First-principles data

With PBE+U, we obtain for spinel cobaltosic oxide (remark: not the ground state; doubtful: the run may have ended in a false, metastable or unconverged electronic or spin state) a net magnetic moment of 1.45 μB per atom. Calculations on a sheet of PtSn2VS8 (under an in-plane biaxial strain of -0.8%) with DFT-LDA yield a net magnetic moment of 0.08 μB per atom. With DFT (r2SCAN), we obtain for PtCrCs4F12 (space group R-3m) a net magnetic moment of 0.11 μB per atom. With PBE+U, we obtain for V2Ti2Tl2O11 (space group C2/m) a net magnetic moment of 0.10 μB per atom. Calculations on a sheet of MgNiCl4 with DFT (PBEsol) yield a net magnetic moment of 0.33 μB per atom. With DFT (PBE), we obtain for PtCoFe2 (space group R3m) a net magnetic moment of 1.87 μB per atom. With DFT (r2SCAN), we obtain for NbCrSnSrO6 (space group F-43m) (remark: not the ground state) a net magnetic moment of 0.30 μB per atom. With PBEsol+U, we obtain for VZrHf2O8 (space group Cmmm) (-1.2% (001) biaxial strain) a net magnetic moment of 0.08 μB per atom. Calculations on 1T-vanadous chloride with PBE+D3(BJ) (remark: not the ground state) yield a net magnetic moment of 1.00 μB per atom. Calculations on CrSeTe (space group P3m1) with DFT (PBEsol) yield a net magnetic moment of 0.78 μB per atom. Calculations on VHfSe4 (space group Cmmm) (+3% uniaxial strain parallel to [100]) with DFT (r2SCAN) yield a net magnetic moment of 0.17 μB per atom. With DFT (r2SCAN), we obtain for rhombohedral lanthanum manganese oxide (ferromagnetic) a net magnetic moment of 0.80 μB per atom.